[PBEsol] FeRu2Ni2Cu (C2) (remark: not the ground state): calculated density = 10.45 g/cm^3, mean NN distance = 2.515 Å, lattice parameter a = 4.394 Å, lattice constant b = 7.622 Å, unit cell dimension c = 4.379 Å, interaxial angle β in the conventional cell = 107.9 degrees